DFT results

formula & case & method & remark & shortest Co_ads–Ta_surf bond distance [Å] \\
\hline
CoCp2 adsorbed on bare θ-TaN(0001), ending in Ta & molecular adsorption, coverage 1.12 nm⁻² & rev-vdW-DF2 & partly dissociated, with a bond stretched by over 18%; the surface is metastable, as it has a lower form & 2.40 \\